Computed values

crystal; system; theory; result
clean Si(001)-2×1; "reaction SiH3Cl(g) → SiH2Cl* + H* (dissociative adsorption; SiH2Cl goes to the Ge atom and H to the Si atom) at neighbouring atoms of two dimers in one row (bare Si and bare Ge), 2.36 nm² cell"; r2SCAN+rVV10; "d(Si–Ge) at the TS (bond formed) 2.73 Å; d(H–Si) at the TS (bond formed) 1.72 Å; transition-state interatomic distance of the Si–H bond broken in the reaction 1.70 Å; lower bound on the size of the imaginary frequency along the reaction coordinate at the TS 117 cm^-1"
clean (001) surface of germanium with 2×1 periodicity; reaction SiH2Cl2(g) → SiHCl2* + H* (dissociative adsorption) at the two atoms of one dimer (bare Ge and bare Ge), lateral cell area of 2.56 nm²; r2SCAN+rVV10; "d(Si–Ge) at the TS (bond formed) 2.66 Å; d(H–Ge) at the TS (bond formed) 1.75 Å; transition-state interatomic distance of the Si–H bond broken in the reaction 1.67 Å; lower bound on the size of the imaginary frequency along the reaction coordinate at the TS 88 cm^-1"